At the r2SCAN meta-GGA level, Zr4Pd5In [#123] shows an incompressibility of 128 GPa.